Simulation summary

ZnRhF5 (C2/c), Li atom occupying a Zn lattice site by r2SCAN with HSE06 band edges (remark: further charges may be stable) → zero-phonon line for electron capture in charge state 0 1.85 eV, reorganization energy for electron capture by the q = 0 defect 0.88 eV, average vibrational quantum for electron capture by a centre of charge 0 64 meV, lower-bound estimate of the Huang–Rhys parameter S for electron trapping in charge state 0 13.9, classical CC-diagram barrier to nonradiative electron trapping by a defect of charge 0 0.26 eV, luminescence band maximum for radiative capture of an electron by the defect with charge 0 0.97 eV
high-temperature clinoenstatite (MgSiO3), vacancy on the Mg sublattice, at (0, 0.74, 0.25) on a 4e lattice site by r2SCAN with HSE06 band edges → zero-phonon line for electron capture in charge state -1 3.77 eV, reorganization energy for electron capture by the q = -1 defect 1.50 eV, average vibrational quantum for electron capture by a centre of charge -1 82 meV, lower-bound estimate of the Huang–Rhys parameter S for electron trapping in charge state -1 18.3, classical CC-diagram barrier to nonradiative electron trapping by a defect of charge -1 0.85 eV, luminescence band maximum for radiative capture of an electron by the defect with charge -1 2.26 eV